DFT results

Formula, Space group, System, Theory, Result
cubic perovskite lanthanum titanium trioxide, -, at 4 GPa, PBE+U, electronic DOS in a window of about ±0.2 eV centered on the Fermi energy 0.410 states/eV per atom
Sb2Se2SnTe2, R-3m, -, DFT (r2SCAN), electronic DOS in a window of about ±0.2 eV centered on the Fermi energy 0.296 states/eV per atom
AuCoSb4, C2/m, -, DFT-LDA, electronic DOS in a window of about ±0.2 eV centered on the Fermi energy 0.575 states/eV per atom
Ba2O6RuTa, P4/mmm, -, DFT (PBE), electronic DOS in a window of about ±0.2 eV centered on the Fermi energy 0.290 states/eV per atom; spin polarization P close to the Fermi level -37.57 %; maximum spin magnetic moment on a single atom 0.766 μB
As4Cu4Sn, P-43m, -, DFT (PBE), electronic DOS in a window of about ±0.2 eV centered on the Fermi energy 0.505 states/eV per atom
NiRu2Si6, Immm, on the lattice of Co2NiSi6, DFT (PBEsol), electronic DOS in a window of about ±0.2 eV centered on the Fermi energy 0.296 states/eV per atom
tantalum monophosphide, P-6m2, "-2.25% biaxial strain in the (11-20) plane, other dimensions held", r2SCAN+rVV10, electronic DOS in a window of about ±0.2 eV centered on the Fermi energy 0.139 states/eV per atom
VTaO4, Cmmm, -, MS2, electronic DOS in a window of about ±0.2 eV centered on the Fermi energy 0.316 states/eV per atom; spin polarization P close to the Fermi level 88.22 %; maximum spin magnetic moment on a single atom 1.781 μB